Computed values

Q: What does r²SCAN+SOC give for a Hf atom occupying an Y lattice site (14-fold site) in In2 Pt1 Y6 (P-62m) (1/18 substitution) (remark: doubtful: it includes the strain energy of another functional's geometry)?
A: The substitution energy is 0.43 eV.